{"compound": "La2Te2S", "space_group": "R-3m", "method": "TASK", "me* [m₀]": 0.69}